Computed values

| crystal | symmetry | case | functional | lattice constant a [Å] | lattice constant b [Å] | lattice constant c [Å] | density [g/cm³] | mean distance to the nearest neighbour [Å] | shortest distance from Y to its first shell of neighbours [Å] |
|---|---|---|---|---|---|---|---|---|---|
| LuY3B4 | Cm, monoclinic | -1.6% biaxial strain in the (001) plane | r2SCAN meta-GGA | 6.953 | 6.264 | 6.691 | 5.721 | 2.138 | 2.612 |